Task: estimate the r²SCAN result for lanthanum at the coincidence-lattice interface of molybdenum (110) with the aluminum-terminated (0001) face of α-phase Al2O3 (site of lowest segregation energy, one solute atom per 0.77 nm², near-coincidence match of 11:4 surface cells, in-plane rotation 7.1°, misfit accommodated by straining Al2O3 2.4% and -3.9%) (remark: an idealized interface, with no sites tried inside the Al2O3; a lower, rearranged form isn't counted).
Answer: shortest La-O distance from the solute 2.16 Å, shortest La-Mo distance from the solute 2.85 Å, Bader charge of the La solute 1.65 e and Voronoi volume of the La solute 16.5 Å³